B1 SrS / r²SCAN+rVV10 / theoretical density 3.65 g/cm3 / atomisation energy per atom 5.00 eV atom⁻¹ [experimental value: density 3.67 g/cm³ (x-ray), cohesive energy 212 kcal/mol (0 K)]
YbUTa3Ge4 (P2_1, monoclinic) / r²SCAN / theoretical density 12.31 g/cm3 / energy above the convex hull of competing phases 7 meV/atom / atomisation energy per atom 5.74 eV atom⁻¹ / total DOS at the Fermi energy 0.77 per eV per atom
Li2MnSn (F-43m, cubic) / r²SCAN / theoretical density 4.43 g/cm3 / atomisation energy per atom 2.73 eV atom⁻¹
LaWO3N (Ima2, orthorhombic) / r²SCAN / theoretical density 6.47 g/cm3 / energy above the convex hull of competing phases 43 meV/atom / atomisation energy per atom 6.73 eV atom⁻¹
CsCuThSe3 (Cmcm, orthorhombic) / r²SCAN / theoretical density 5.92 g/cm3 / energy above the convex hull of competing phases -93 meV/atom / atomisation energy per atom 4.59 eV atom⁻¹
K2NiO3 (Cmcm, orthorhombic) / r²SCAN+rVV10 / theoretical density 3.54 g/cm3 / energy above the convex hull of competing phases 42 meV/atom / atomisation energy per atom 3.84 eV atom⁻¹
AuHg (P-3m1) / r²SCAN / theoretical density 15.95 g/cm3 / energy above the convex hull of competing phases 128 meV/atom / atomisation energy per atom 1.84 eV atom⁻¹ / total DOS at the Fermi energy 0.32 per eV per atom
Na2MnVO4 (Pc, monoclinic) / r²SCAN / theoretical density 3.22 g/cm3 / energy above the convex hull of competing phases 63 meV/atom / atomisation energy per atom 4.86 eV atom⁻¹
HfZnGeO (P4/nmm, tetragonal) / HSE06 / theoretical density 9.38 g/cm3 / energy above the convex hull of competing phases 248 meV/atom
CsCd2Se3 (C2/m), no spin / r²SCAN+rVV10 / theoretical density 4.83 g/cm3 / atomisation energy per atom 2.74 eV atom⁻¹
β-SbBr3 / r²SCAN+D4 / theoretical density 4.35 g/cm3 / energy above the convex hull of competing phases -257 meV/atom [experimental value: SbBr3 (phase not stated): density 4.3 g/cm³ (298 K)]
Sc3InO6 (R3, rhombohedral) / r²SCAN+rVV10 / theoretical density 4.84 g/cm3 / atomisation energy per atom 6.61 eV atom⁻¹
K2Y2GeTe5 (R3m, rhombohedral) / r²SCAN+rVV10 / theoretical density 4.80 g/cm3 / atomisation energy per atom 4.02 eV atom⁻¹
EuCuBi (P6_3/mmc, hexagonal) / r²SCAN+rVV10 / theoretical density 9.19 g/cm3 / energy above the convex hull of competing phases 53 meV/atom / atomisation energy per atom 3.66 eV atom⁻¹ / total DOS at the Fermi energy 0.17 per eV per atom
CrMoCl6 (Cm, monoclinic) / r²SCAN / theoretical density 3.10 g/cm3 / energy above the convex hull of competing phases -1 meV/atom / atomisation energy per atom 3.48 eV atom⁻¹
Ca2BeF6 (C2/c, monoclinic) / GGA-PBE / theoretical density 3.08 g/cm3 / energy above the convex hull of competing phases 18 meV/atom / atomisation energy per atom 5.29 eV atom⁻¹